First-principles data

crystal; symmetry; theory; remark; result
trigonal Ti2MoVN4; P3m1, trigonal; LDA; doubtful: it includes the strain energy of another functional's geometry; ΔE_f -1.5 eV/atom
hexagonal TiTaInC; P-6m2, hexagonal; r2SCAN; -; "phonon resistivity ρ_ph perpendicular to c at T = 300 K 22.40 μΩ cm; phonon-induced electrical resistivity in the c direction at 300 K 47.07 μΩ cm; electron-phonon coupling constant λ 0.259; electron mean free path (EMFP) at 300 K 9.838 nm"